First-principles data

OH-terminated amorphous SiO₂ (4.1 OH nm⁻²), band of the Si-O stretch of OH bonded to Hf and Si (one mode per cell) at the reacting site before the step O-H* + O-Hf(OMe)3* → (O)2Hf(OMe)2* + MeOH (earlier: Hf(OMe)4 monomer binds at O-H and loses OMe as MeOH), in-plane cell area of 1.5 nm²
functional: r²SCAN+rVV10
remark: not checked against measurements; one small patch, and a learned potential made the glass
infrared intensity per cell for polarization perpendicular to the surface: 52 km/mol